According to PBEsol on HSE06 geometries, Nb on Hf's site next to a vacancy of O in monoclinic HfO2 (space group P21/c) (charge +2, spin 1/2, on the O site with 3 Hf at a mean 2.08 Å, about C1 symmetry, nucleus: Hf with 7 O at 2.04 to 2.27 Å, 3.42 Å from the atom with the most spin) (remark: hardly checked against measurements for such a metal; the isotropic part lacks core polarization) has a ¹⁷⁷Hf isotropic hyperfine parameter a_iso of 11.8 MHz and an axial part (A∥ − A_iso)/2 of the ¹⁷⁷Hf hyperfine tensor of 0.45 MHz. At the HSE06-D3(BJ)//r2SCAN+rVV10 with a CCSD(T) cluster correction level, the reaction O-InMe2* + H → O-InMe* + CH4 (ligand's removal by a hydrogen atom; following O-H* + InMe3 → O-InMe2* + CH4; the grafted In is bonded to one O and one OH of the surface) on hydroxylated α-cristobalite SiO₂(101) (single silanols, 4.9 OH/nm²) (1.63 nm² supercell) (remark: not checked against measurements; a lower path may exist) shows a relative energy of the TS (separated reactants = 0) of -0.13 eV, a reverse barrier from the adsorbed products of 1.81 eV and an overall activation energy (maximum energy increase from any state to any later state, including desorption) of 0.22 eV.